Computed values

r2SCAN meta-GGA predicts that orthorhombic intermetallic Mg3Ag3Au2 (Pmmm, #47) has an interband contribution to ε2 at 3 eV of 4.2 and an interband contribution to ε2 at 5 eV of 3.6.
r²SCAN + SOC predicts that orthorhombic cadmium vanadium oxide CdV2O6 (Pbcn, #60) has a spin-splitting energy ΔE (VB) of 0.00 meV, a valence-band linear Rashba/Dresselhaus spin-splitting coefficient of 0.00 eV Å, a SOC-induced conduction-band spin splitting of 0.00 meV and a linear spin-splitting coefficient of the conduction band of 0.00 eV Å.
r²SCAN+rVV10 gives cubic strontium arsenide Sr4As (Pm-3m, #221) a real relative permittivity (n² − k²) at 633 nm of 0.83 and an ε2 at 633 nm of 6.2.
r²SCAN+U+rVV10 predicts that orthorhombic cesium lead iron bromide Cs2PbFeBr6 (Immm, #71) has a conduction-band effective mass of 1.60 mₑ.